Simulation summary

Compound  Symmetry  Case  Method  Remark  Result
Ni2Fe2Mn  R-3m  -  DFT-LDA  -  average DOS within approximately ±0.2 eV of the Fermi level 1.406 states/eV per atom; spin polarization ratio near the Fermi energy -1.93 %; max. atomic spin moment ms 2.532 μ_B
AgPt8Pd2  C2/m  -  EAM (force field)  -  Debye temperature ΘD from the average sound velocity 252.2 K
GaAl3Y4O12  P-1  -  hybrid DFT (HSE06)  -  average volume per atom 10 Å3/atom
Co3Pd  P4/mmm  neutral Pd vacancy, 32-atom cell, Co-rich  DFT (r2SCAN)  -  E_form 1.5 eV
Ca4MgCdP2As2  Cm  -  DFT (r2SCAN)  -  average volume per atom 25 Å3/atom
AlTa2C MAX phase  -  substitutional Mn impurity at the Ta site, site fraction 1/16  PBEsol+DMFT  -  largest long-lived d-shell local moment in the paramagnetic state 2.427 μ_B; maximum short-time (τ = 0) d-shell moment 2.943 μ_B
(11-20)-oriented ZnCdMg2Te4 surface  R3m  t_film = 6.7 Å  DFT (PBEsol)  -  CBM depth below vacuum 3.6 eV
ZrCuBr6  C2  neutral H at an interstitial site, 32-atom simulation cell  DFT-LDA  doubtful: the moment doesn't fit the electron count, so bands are partly filled on this k-mesh  net μ_spin per cell 2.466 μ_B; max. atomic spin moment ms 0.340 μ_B
Ag4La3Mg  P4/mmm  neutral missing Ag atom (13-fold site), 32-atom simulation cell  DFT (PBEsol)  -  average DOS within approximately ±0.4 eV of the Fermi level 0.922 states/eV per atom
ordered Mg0.25Zn0.75Te  -  film, in (11-20) orientation,, t ≈ 11 Å, outermost Te atoms replaced with Se  optPBE-vdW  -  valence band maximum below the vacuum level 5.5 eV
Zn2CdMgTe4  Pm  -  hybrid DFT (HSE06)  -  E_form -0.7 eV/atom
CuAg7  Cmmm  neutral missing Ag atom (next to 12 Ag), 32-atom simulation cell  MVS  doubtful  average DOS within approximately ±0.4 eV of the Fermi level 0.248 states/eV per atom
(110)-oriented Al2FeSc surface  P4/mmm  t_film = 4.1 Å  hybrid DFT (HSE06)  -  net magnetic moment μ 0.7 μ_B/atom
Zr4C3P  R-3m  neutral N interstitial, 32-atom cell, from the pure elements  DFT (r2SCAN)  -  E_form 1.8 eV
Zn2Cd2Mg3O7  Cm  substitutional Cu impurity at the Mg site (site 3 of 3), site fraction 1/9  BLYP+U  -  net μ_spin per cell 1 μ_B; max. atomic spin moment ms 0.782 μ_B
TaVC2  P3  neutral missing vanadium atom (6-fold site), 36-atom supercell, elemental reference states  DFT (PBEsol)  -  E_form 5.5 eV